Calculated properties

Crystal  Space group  Case  Theory  Remark  Result
MoPtNi2  Pnma  neutral Ni vacancy (site 1 of 2), 32-atom cell  r2SCAN meta-GGA  -  density of states within about 0.4 eV of the Fermi energy 0.766 states/eV per atom
Ti2Ir6B  Fm-3m, cubic  Sc atom occupying a Ti lattice site, on 1 of 8 sublattice sites  DFT (PBEsol)  -  density of states within about 0.4 eV of the Fermi energy 0.350 states/eV per atom
Ba2HfFeO6  Fm-3m, cubic  neutral Ba vacancy, 30-site supercell  r2SCAN meta-GGA  -  density of states within about 0.4 eV of the Fermi energy 0.147 states/eV per atom; spin polarisation in the vicinity of the Fermi level 68.88 %; net μ_spin per cell 10 Bohr magnetons; maximum spin magnetic moment on a single atom 3.161 Bohr magnetons
MgNb2Ir3  P4/mmm, tetragonal  neutral Nb-on-Mg antisite defect, 24-site supercell  r2SCAN meta-GGA  -  density of states within about 0.4 eV of the Fermi energy 0.672 states/eV per atom
CaScSb  P4/nmm  neutral Sb interstitial, 24-atom cell  WC  -  density of states within about 0.4 eV of the Fermi energy 0.923 states/eV per atom
SrCuGe  P-6m2, hexagonal  -  DFT (PBEsol)  doubtful  density of states within about 0.4 eV of the Fermi energy 0.566 states/eV per atom
VMn3Se6  R3  Ti substituting for Mn (site 2 of 3), 1 in 9  optPBE-vdW  not the ground state  density of states within about 0.4 eV of the Fermi energy 0.821 states/eV per atom; spin polarisation in the vicinity of the Fermi level -0.60 %; net μ_spin per cell 26.21 Bohr magnetons; maximum spin magnetic moment on a single atom 3.003 Bohr magnetons
Hf4S3Se4Te  P3m1, trigonal  -  rVV10  -  density of states within about 0.4 eV of the Fermi energy 0.218 states/eV per atom
AlB2-type magnesium diboride  P6/mmm, hexagonal  Ga atom occupying a B lattice site, on 1 of 48 sublattice sites  r2SCAN+rVV10  -  density of states within about 0.4 eV of the Fermi energy 0.213 states/eV per atom
Cu3AsS4  P-43m, cubic  Li atom occupying an As lattice site, on 1 of 8 sublattice sites  HSE06 hybrid DFT  -  density of states within about 0.4 eV of the Fermi energy 0.318 states/eV per atom
ZrPtGa  P-62c, hexagonal  Y atom occupying a Zr lattice site, on 1 of 12 sublattice sites  r2SCAN+SOC  -  density of states within about 0.4 eV of the Fermi energy 0.353 states/eV per atom
PtCoO2  R-3m  Na substituting for Co, 1 in 7  DFT (PBEsol)  doubtful  density of states within about 0.4 eV of the Fermi energy 0.491 states/eV per atom
Ni9Al3C  P4/mmm, tetragonal  Pb atom occupying an Al lattice site (site 1 of 2), doped with 8.33% lead  HSE06 hybrid DFT  doubtful: the average over energy may be far from the value at the Fermi level itself, and can even change the other way  density of states within about 0.4 eV of the Fermi energy 0.357 states/eV per atom
LaRh2GaGe  I4mm, tetragonal  In atom occupying a Ga lattice site, on 1 of 5 sublattice sites  BLYP  -  density of states within about 0.4 eV of the Fermi energy 0.543 states/eV per atom
Ti5Co6Ni  C2/m, monoclinic  neutral Co vacancy (next to 5 Co, 2 Ni and 6 Ti), 24-site supercell  HSE06 hybrid DFT  -  density of states within about 0.4 eV of the Fermi energy 0.396 states/eV per atom
SrAuP  Immm, orthorhombic  Sb atom occupying a P lattice site, on 1 of 8 sublattice sites  rev-vdW-DF2  doubtful  density of states within about 0.4 eV of the Fermi energy 0.126 states/eV per atom